First-principles data

formula, system, functional, length of the breaking Hf–C bond [Å], Mayer bond order of the scissile hafnium–carbon bond, length of the breaking Si–H bond [Å], Mayer bond order of the scissile silicon–hydrogen bond, Hf···H separation in the nascent bond [Å], MBO of the forming Hf–H bond
transition state of the gas-phase reaction Hf(MeCp)2(CH3)2 + SiH(NH2)3 → HfH(MeCp)2(CH3) + Si(CH3)(NH2)3, singlet path; second reactant: a molecular model of a hydride on nitride; surface modeled: silicon nitride, ωB97X-D3(BJ), 2.76, 0.20, 1.70, 0.39, 1.88, 0.54